cubic Ge(110)/tetragonal Si3Ge(112) [diamond structure (110)] stack
functional: hybrid DFT (HSE06)
remark: not checked against measurements
hole barrier from Ge into Si3Ge: 0.57 eV
electron barrier from Si3Ge into Ge: 0.44 eV

TiO2(101) [P42/mnm] with a grossite CaAl4O7(100) overlayer
functional: r2SCAN+rVV10
W_sep: 1.34 J/m^2
smallest cross-interface atomic separation: 1.85 angstrom
dipole-induced potential shift at the interface: -0.79 eV

crystalline Mo3VN4 gate electrode on amorphous ZrO2, with 4.5 interfacial O atoms per nm²
functional: DFT (r2SCAN)
remark: a learned potential made the glass; this method failed its lab check
effective work function: 4.964 eV

RhO2 in contact with AlGaN2(10-10)
functional: r2SCAN with HSE06 band edges
remark: this method failed its lab check
φ_Bn: 2.32 eV
φ_Bp: 1.86 eV

cubic CdTe(110) with a cubic Ag2MoO4(110) overlayer
functional: r2SCAN+rVV10
W_sep: 0.60 J/m^2
smallest cross-interface atomic separation: 2.20 angstrom
dipole-induced potential shift at the interface: 0.51 eV

monolayer ZrSe2 stacked on monolayer MoTe2
functional: r2SCAN+rVV10
interfacial binding energy (E_b): 15.95 meV Å⁻²
separation between the two sheets: 3.609 angstrom
interface dipole (ID): 0.202 eV

monolayer In2Se3-tet stacked on monolayer CdI2
functional: HSE06 with r2SCAN's spin-orbit shift
calculated band gap E_g of CdI2: 3.116 eV
calculated band gap E_g of In2Se3-tet: 1.504 eV

P replacing Si at the interface between Si(001) and SiO2, dimer interface model, 0.84×10¹⁴/cm²
functional: DFT (r2SCAN)
remark: includes band bending; an idealized interface; this method failed its lab check
upward shift of the SiO2 band edges relative to silicon caused by the dopant: -0.28 eV

Ga gate electrode on amorphous HfO2
functional: DFT (r2SCAN)
remark: a learned potential made the glass
Φ_m of the separated electrode: 4.232 eV
work of separation W_sep without relaxation: 0.761 J/m^2

Ir(001) coating on scheelite-structured HfGeO4(112)
functional: r2SCAN+rVV10
remark: this method failed a lab check: a work of adhesion's change between two substrates
W_sep: 2.22 J/m^2
adhesion energy W_ad (capped at twice the metal's surface energy): 2.22 J/m^2
contact angle θ: 112 degrees

NiSi in contact with AlGaSb2(001)
functional: DFT (r2SCAN)
interfacial energy σ: 1.18 J/m^2

cubic MgSe2(100) with an ε-GaSe(0001) overlayer
functional: r2SCAN+rVV10
W_sep: 0.22 J/m^2
smallest cross-interface atomic separation: 3.34 angstrom
dipole-induced potential shift at the interface: -0.12 eV

monolayer PbI2 on HfN(100)
functional: r2SCAN+rVV10 with HSE06 band edges
remark: the sheet didn't stay whole; this method failed a lab check: a barrier's change between two contacts, against spectra
φ_Bp: 2.324 eV

substitutional Se on Ge or Si sites at the Si0.5Ge0.5/Si(111) interface, 1.95×10¹⁴/cm²
functional: DFT (r2SCAN)
remark: the alloy is an ordered stand-in
energy of the substitutional solute deep inside the Si region, relative to the primary interface site: -0.01 eV
substitutional dopant energy in the sixth silicon atomic layer from the interface, referenced to the primary interface site: -0.01 eV
relative energy (Si site in the 3rd Si atomic layer vs. main interface site): 0.00 eV
energy difference ΔE for Si-site substitution in the first Si atomic layer, measured from the main interface site: 0.02 eV
site energy when replacing silicon in the interior of Si0.5Ge0.5, with the main interface site taken as zero: 0.12 eV
site energy when replacing germanium in the interior of Si0.5Ge0.5, with the main interface site taken as zero: 0.02 eV

crystalline Ti3VN4 gate electrode on amorphous HfO2, with 7 interfacial O atoms per nm²
functional: DFT (r2SCAN)
remark: a learned potential made the glass
Φ_m of the separated electrode: 6.600 eV

Tm in contact with GaSb(001)
functional: DFT (r2SCAN)
interfacial energy σ: -2.47 J/m^2

hexagonal VB2(10-11) with a tetragonal VNi3(112) overlayer
functional: r2SCAN+rVV10
W_sep: 4.34 J/m^2
smallest cross-interface atomic separation: 1.95 angstrom
V_CPD: 0.47 eV

largely disordered Sr3Cr on amorphous ZrO2 with 2 O/nm² between them
functional: DFT (r2SCAN)
remark: a learned potential made the glass; this method failed its lab check
effective work function: 3.373 eV

Zr3Au in contact with 6H-SiC(0001)
functional: r2SCAN with HSE06 band edges
remark: this method failed its lab check
φ_Bn: 0.86 eV
φ_Bp: 2.05 eV

orthorhombic ZnSiN2(010) with a L12 NbRh3(110) overlayer
functional: r2SCAN+rVV10
remark: this method failed a lab check: work of separation
W_sep: 2.71 J/m^2

tetragonal PdSe(100)/α-GaGeTe(0001) stack
functional: r2SCAN+rVV10 with HSE06 band edges
hole barrier from PdSe into GaGeTe: -0.43 eV
electron barrier from GaGeTe into PdSe: -0.32 eV

orthorhombic SrCO3(101)/tetragonal Zr3GeO8(001) stack
functional: r2SCAN+rVV10 with HSE06 band edges
hole barrier from SrCO3 into Zr3GeO8: 0.46 eV
electron barrier from Zr3GeO8 into SrCO3: 1.15 eV

TiGa3 in contact with 4H-SiC(000-1)
functional: DFT (r2SCAN)
interfacial energy σ: 1.50 J/m^2

F as an interstitial at the interface of C49-TiSi2(010) on Si(001), 1.69×10¹⁴ per cm²
functional: hybrid DFT (HSE06)
remark: another sort of site lies lower; this method puts another site lower; a lone dopant may differ; an idealized interface; the same calculation in r2SCAN failed its lab check
n-type Schottky barrier Φ_Bn: 0.60 eV
Schottky barrier height to p-type material, φ_Bp: 0.55 eV